{"compound": "NbO5As", "space_group": "P4/n", "method": "r²SCAN", "magnetic moment [μ_B/atom]": 0.00}
{"compound": "NdAgCs2Br6", "space_group": "Fm-3m", "method": "HSEsol", "remark": "4f moments left out", "magnetic moment [μ_B/atom]": 0.00}
{"compound": "ZnMgTeSe", "space_group": "R3m", "method": "r²SCAN", "magnetic moment [μ_B/atom]": 0.00}
{"compound": "VNb3", "space_group": "Cmcm", "method": "r²SCAN", "magnetic moment [μ_B/atom]": 0.00}
{"compound": "Mo2NbO8", "space_group": "P-3m1", "method": "r²SCAN", "remark": "the magnetic order is undecided", "magnetic moment [μ_B/atom]": 0.05}
{"compound": "OsTi16C8As7", "space_group": "P-6m2", "method": "r²SCAN", "magnetic moment [μ_B/atom]": 0.00}
{"compound": "Ca2Mn(PO4)2·2H2O", "space_group": "P-1", "method": "r2SCAN+U+rVV10", "magnetic moment [μ_B/atom]": 0.00}
{"compound": "Ba9In3O2", "space_group": "P-3m1", "method": "r2SCAN+rVV10", "remark": "the magnetic order is undecided", "magnetic moment [μ_B/atom]": 0.02}
{"compound": "Ga4CdAs4S", "space_group": "R3m", "method": "r²SCAN", "magnetic moment [μ_B/atom]": 0.00}
{"compound": "IrHfCa", "space_group": "P4/nmm", "method": "r²SCAN", "magnetic moment [μ_B/atom]": 0.00}
{"compound": "SrAlSi", "space_group": "P-6m2", "method": "r2SCAN+rVV10", "magnetic moment [μ_B/atom]": 0.00}
{"compound": "Li7VN4", "space_group": "P-43m", "method": "r²SCAN", "magnetic moment [μ_B/atom]": 0.00}
{"compound": "YbB12", "space_group": "Fm-3m", "method": "r2SCAN+rVV10", "magnetic moment [μ_B/atom]": 0.00}
{"compound": "Sc2CuSe", "space_group": "Cmcm", "method": "r²SCAN", "magnetic moment [μ_B/atom]": 0.00}
{"compound": "HfSn2F8", "space_group": "C2/m", "method": "r2SCAN+rVV10", "magnetic moment [μ_B/atom]": 0.00}
{"compound": "Ba3BiO", "space_group": "Pm-3m", "method": "r²SCAN", "magnetic moment [μ_B/atom]": 0.00}